We ran DFT (LDA) on Co1 Fe3 Ta2 in P63/mmc and found that its computed band gap is 0.00 eV.
We ran DFT (r2SCAN) on the (100) surface of Ge1 Mg1 Yb1 in Pnma (10.8 Å thick film) and found that its computed band gap is 0.00 eV.
When Be1 Na1 Sb1 in P63/mmc is calculated with DFT (PBEsol), the computed band gap is 0.85 eV.
When the (110) surface of Zr2ZnIn in Pmmm (7.4 Å film) is calculated with DFT (PBEsol), the computed band gap is 0.00 eV.
When a (100)-oriented film of Fe1 Ni8 Pt2 (film thickness ~12 Å, plane indexed on the ordered lattice, Co replacing the outermost Pt atoms) is calculated with DFT (r2SCAN), the computed band gap is 0.00 eV.
When the (001) surface of clinopyroxene CaZnGe2O6 in C2/c (10.5 Å thick film) is calculated with HISS, the computed band gap is 5.29 eV.
We ran WC on the (001) surface of RhSn4 in I41/acd (5.8 Å film) and found that its computed band gap is 0.00 eV.
We ran DFT (r2SCAN) on Ca4H7F in P-43m and found that its computed band gap is 1.55 eV.
When La1 N2 Sm1 in P4/mmm is calculated with hybrid DFT (HSE06) (remark: doubtful: the run may have ended in a false, metastable or unconverged electronic or spin state), the computed band gap is 0.00 eV.
When Al1 B5 N6 in C2 is calculated with PBEsol+D3(BJ), the computed band gap is 3.55 eV.
We ran hybrid DFT (HSE06) on the (100) surface of Au1 Ba1 Mg2 Si1 in I4mm (9.1 Å thick film) and found that its computed band gap is 0.00 eV.
We ran HSE06+D3(BJ) on a sheet of Hf2TiTe6 in R-3 (1 layer) and found that its computed band gap is 0.00 eV.